Computed values

Hf4TaS6Te4 in No. 164 by rVV10 -> DOS near EF (about ±0.4 eV) 0.353 states/eV per atom
orthorhombic CaCl2 in Pnnm, Sb substituting for Ca, 25% Sb by TPSS -> cell spin magnetic moment 1 Bohr magnetons, largest on-site spin moment 0.373 Bohr magnetons